Calculated properties

[PET-OMat-S (machine-learned potential)] Rh3Te4 in C2/m: volume per atom = 22.5 Å^3/atom
[vdW-DF2] ordered ZnSe0.2Te0.8 in I-4m2, #119: average electron effective mass = 0.05 m_e
[r²SCAN] Ag2 Bi1 Sb1 Se4 in Cmme, #67: ρ_calc = 7.325 g/cm3, ⟨dNN⟩ = 2.864 Å, cell parameter a = 8.224 Å, b = 11.55 Å, c-axis length = 8.233 Å, Bi-site bond length averaged over the 6 nearest neighbours = 2.915 Å
[PET-OMat-S (machine-learned potential)] Co1 Ni3 Ti4 in P-1, #2, P-1 order with 38% unlike pairs: formation enthalpy = -0.39 eV atom⁻¹